{"formula": "rhombohedral V2RhC", "sg": "R3m", "xc": "DFT (r2SCAN)", "formation enthalpy [eV atom⁻¹]": -0.53}
{"formula": "cubic In7Ga", "sg": "Fm-3m", "xc": "DFT (r2SCAN)", "formation enthalpy [eV atom⁻¹]": 0.03}
{"formula": "CmBr2F", "sg": "R3m", "xc": "r²SCAN+rVV10", "formation enthalpy [eV atom⁻¹]": -2.83}
{"formula": "rhombohedral NdCdPO", "sg": "R-3m", "xc": "DFT (r2SCAN)", "formation enthalpy [eV atom⁻¹]": -1.91}
{"formula": "orthorhombic TiW2Si6", "sg": "C222", "xc": "DFT (r2SCAN)", "formation enthalpy [eV atom⁻¹]": -0.36}
{"formula": "monoclinic V5Se8", "sg": "C2/m", "xc": "DFT (r2SCAN)", "formation enthalpy [eV atom⁻¹]": -0.98}
{"formula": "tetragonal NaCr2AmO8", "sg": "I-4m2", "xc": "DFT (r2SCAN)", "formation enthalpy [eV atom⁻¹]": -2.27}
{"formula": "Ti5Ir4Pd", "sg": "P4/mmm", "xc": "DFT (r2SCAN)", "formation enthalpy [eV atom⁻¹]": -0.86}
{"formula": "monoclinic Cs5KH6", "sg": "C2/m", "xc": "r²SCAN+rVV10", "formation enthalpy [eV atom⁻¹]": -0.29}
{"formula": "tetragonal Sc5MgZr4", "sg": "P4/mmm", "xc": "DFT (r2SCAN)", "formation enthalpy [eV atom⁻¹]": 0.02}
{"formula": "tetragonal Sc4RuZn3", "sg": "P4/mmm", "xc": "DFT (r2SCAN)", "formation enthalpy [eV atom⁻¹]": -0.49}
{"formula": "Sc4GeTe4", "sg": "C2/m", "xc": "r²SCAN+rVV10", "formation enthalpy [eV atom⁻¹]": -1.34}